Q: What does PBE0-D3(BJ)//ωB97X-D3(BJ) give for the reaction ZrF$_4$(g) + Si$_2$Cl$_6$(g) → Zr(SiCl$_3$)F$_3$(g) + SiCl$_3$F(g) (remark: not checked against measurements; an atom bridges the metal and another atom in the product)?
A: The reaction enthalpy at 298 K is 80.3 kJ/mol.

Task: estimate the PBE0-D3(BJ)//ωB97X-D3(BJ) result for the gas-phase abstraction Cu(P(CH3)3)(acac) + Cl → Cu(CH3C(O)CHC(CH2)O)(P(CH3)3) + HCl (acac: acetylacetonate) (remark: the same calculation in ωB97M-V missed its lab check on transition metals' reaction enthalpies).
Answer: reaction enthalpy at 298 K -42.9 kJ/mol

Task: estimate the PW6B95-D3(BJ)//ωB97X-D3(BJ) result for the ligand-exchange pathway from AlH(CH$_3$)$_2$ + SiH(CH$_3$)$_3$ to AlH$_2$(CH$_3$) + Si(CH$_3$)$_4$ in the gas phase (remark: not checked against measurements).
Answer: reaction enthalpy at 298 K -0.2 kJ/mol

Q: What does PBE0-D3(BJ)//ωB97X-D3(BJ) give for the gas-phase protolysis Zr(OH)2F2 + H2O → Zr(OH)3F + HF (remark: the same calculation in ωB97M-V missed its lab check on transition metals' reaction enthalpies)?
A: The reaction enthalpy at 298 K is 51.8 kJ/mol.

Task: estimate the ωB97M-V//ωB97X-D3(BJ) result for the gas-phase oxidative addition Rh(CH2CHCH2)(CO)2 + CH3CH2I → Rh(CH2CHCH2)(C2H5)I(CO)2 (remark: this method missed its lab check on transition metals' reaction enthalpies; the path may end in a higher isomer of the product).
Answer: reaction enthalpy at 298 K -39.4 kJ/mol, Gibbs energy of reaction at 100 °C and 1 bar 30.8 kJ/mol, Gibbs energy of reaction at 200 °C and 1 bar 49.8 kJ/mol, Gibbs energy of reaction at 300 °C and 1 bar 68.7 kJ/mol and Gibbs energy of reaction at 400 °C and 1 bar 87.4 kJ/mol

Task: estimate the CCSD(T)//ωB97X-D3(BJ) result for the ligand redistribution VCl4(g) + Si2H6(g) → VHCl3(g) + SiH3SiH2Cl(g) (remark: not checked against measurements).
Answer: reaction enthalpy at 298 K 48.0 kJ/mol

Q: What does ωB97M-V//ωB97X-D3(BJ) (ωB97X-V for some structures) give for the gas-phase oxidative addition of HF to Ru(C$_6$H$_6$) to form RuH(C$_6$H$_6$)F (remark: this method missed its lab check on transition metals' reaction enthalpies)?
A: The reaction enthalpy at 298 K is -151.9 kJ/mol, the Gibbs energy of reaction at 100 °C and 1 bar is -100.6 kJ/mol, the Gibbs energy of reaction at 200 °C and 1 bar is -86.2 kJ/mol, the Gibbs energy of reaction at 300 °C and 1 bar is -71.8 kJ/mol and the Gibbs energy of reaction at 400 °C and 1 bar is -57.5 kJ/mol.

Q: What does CCSD(T)//ωB97X-D3(BJ) give for the gas-phase ligand exchange Al(C2H5)F2 + Zn(C2H5)2 → Al(C2H5)2F + Zn(C2H5)F (remark: not checked against measurements)?
A: The reaction enthalpy at 298 K is 88.3 kJ/mol.

Q: What does r²SCAN-D4//ωB97X-D3(BJ) give for the gas-phase ligand exchange MoH2Cl2 + SiH4 → MoH3Cl + SiH3Cl (remark: not checked against measurements)?
A: The reaction enthalpy at 298 K is 68.4 kJ/mol.

Task: estimate the ωB97M-V//ωB97X-D3(BJ) result for the gas-phase ligand transfer Ta(N(CH$_3$)$_2$)5 + SiH$_2$Cl$_2$ -> Ta(N(CH$_3$)$_2$)4Cl + SiH$_2$ClN(CH$_3$)$_2$ (remark: not checked against measurements).
Answer: reaction enthalpy at 298 K -73.9 kJ/mol, Gibbs energy of reaction at 100 °C and 1 bar -89.4 kJ/mol, Gibbs energy of reaction at 200 °C and 1 bar -92.2 kJ/mol, Gibbs energy of reaction at 300 °C and 1 bar -94.8 kJ/mol and Gibbs energy of reaction at 400 °C and 1 bar -97.2 kJ/mol

Task: estimate the PW6B95-D3(BJ)//ωB97X-D3(BJ) result for the ligand-exchange pathway from TiHBr$_3$ + BH$_3$ to TiH$_2$Br$_2$ + BH$_2$Br in the gas phase (remark: not checked against measurements).
Answer: reaction enthalpy at 298 K 109.4 kJ/mol

Q: What does CCSD(T)//ωB97X-D3(BJ) give for the exchange reaction SiH(CH$_3$)$_2$(N(CH$_3$)$_2$) (g) + AlH$_3$ (g) → SiH$_2$(CH$_3$)(N(CH$_3$)$_2$) (g) + AlH$_2$(CH$_3$) (g) (remark: not checked against measurements)?
A: The reaction enthalpy at 298 K is 3.3 kJ/mol.

Q: What does PBE0-D3(BJ)//ωB97X-D3(BJ) give for the ligand-exchange pathway from TaF$_5$ + BBr$_3$ to TaBrF$_4$ + BBr$_2$F in the gas phase (remark: not checked against measurements)?
A: The reaction enthalpy at 298 K is -35.1 kJ/mol.

Task: estimate the r²SCAN-D4//ωB97X-D3(BJ) result for PtH$_2$F$_4$ + H$_2$ → PtH$_3$F$_3$ + HF (gas-phase protonolysis) (remark: the same calculation in ωB97M-V missed its lab check on transition metals' reaction enthalpies; a species has a lower, rearranged form; strong spin-orbit coupling is left out).
Answer: reaction enthalpy at 298 K 179.0 kJ/mol

Q: What does PW6B95-D3(BJ)//ωB97X-D3(BJ) give for the ligand redistribution IrCl3(g) + AlI3(g) → IrCl2I(g) + AlClI2(g) (remark: not checked against measurements; strong spin-orbit coupling is left out)?
A: The reaction enthalpy at 298 K is -65.8 kJ/mol.

Q: What does PW6B95-D3(BJ)//ωB97X-D3(BJ) give for the gas-phase protolysis WH(O)F3 + H2 → WH2(O)F2 + HF (remark: the same calculation in ωB97M-V missed its lab check on transition metals' reaction enthalpies)?
A: The reaction enthalpy at 298 K is 107.0 kJ/mol.

Q: What does ωB97M-V//ωB97X-D3(BJ) give for SiI$_2$(OCH$_3$)$_2$ + HI → SiI$_3$OCH$_3$ + CH$_3$OH (gas-phase protonolysis)?
A: The reaction enthalpy at 298 K is 47.7 kJ/mol, the Gibbs energy of reaction at 100 °C and 1 bar is 38.6 kJ/mol, the Gibbs energy of reaction at 200 °C and 1 bar is 36.3 kJ/mol, the Gibbs energy of reaction at 300 °C and 1 bar is 34.0 kJ/mol and the Gibbs energy of reaction at 400 °C and 1 bar is 31.8 kJ/mol.

Q: What does PW6B95-D3(BJ)//ωB97X-D3(BJ) give for the gas-phase formation of W(OH)2Cl4 and HCl from W(OH)Cl5 and H2O by protonolysis (remark: the same calculation in ωB97M-V missed its lab check on transition metals' reaction enthalpies)?
A: The reaction enthalpy at 298 K is -19.3 kJ/mol.

Q: What does CCSD(T)//ωB97X-D3(BJ) give for the homogeneous gas reaction SiH(CH$_3$)$_3$ + SiCl$_2$ → CH$_3$SiH(CH$_3$)SiCl$_2$CH$_3$ (bond insertion)?
A: The reaction enthalpy at 298 K is -152.8 kJ/mol.

Task: estimate the CCSD(T)//ωB97X-D3(BJ) result for the gas-phase formation of Rh(SiCl3)Cl2 and SiCl4 from RhCl3 and Si2Cl6 by silylation (remark: not checked against measurements; a ground state's spin is unsure).
Answer: reaction enthalpy at 298 K -179.3 kJ/mol

Q: What does PBE0-D3(BJ)//ωB97X-D3(BJ) give for the gas-phase protolysis Rh(hfac)(CO)2 + N2H4 → Rh(NH2NH)(CO)2 + Hhfac (Hhfac: hexafluoroacetylacetone (enol), hfac: hexafluoroacetylacetonate) (remark: the same calculation in ωB97M-V missed its lab check on transition metals' reaction enthalpies)?
A: The reaction enthalpy at 298 K is 68.4 kJ/mol.

Q: What does PW6B95-D3(BJ)//ωB97X-D3(BJ) give for the gas-phase reaction Ir(Me-amd)(CO)$_2$ + HCOOH → Ir(HCOO)(CO)$_2$ + HMe-amd (HMe-amd: N,N'-dimethylacetamidine, Me-amd: N,N'-dimethylacetamidinate) (remark: the same calculation in ωB97M-V missed its lab check on transition metals' reaction enthalpies)?
A: The reaction enthalpy at 298 K is 32.0 kJ/mol.

Task: estimate the CCSD(T)//ωB97X-D3(BJ) result for the gas-phase abstraction Al(CH3)3 + NH2 → Al(CH2)(CH3)2 + NH3.
Answer: reaction enthalpy at 298 K -38.7 kJ/mol

Q: What does PW6B95-D3(BJ)//ωB97X-D3(BJ) give for the gas-phase ligand exchange Ti(N(CH3)2)2Cl2 + BH3 → TiH(N(CH3)2)Cl2 + BH2N(CH3)2 (remark: not checked against measurements)?
A: The reaction enthalpy at 298 K is -42.7 kJ/mol.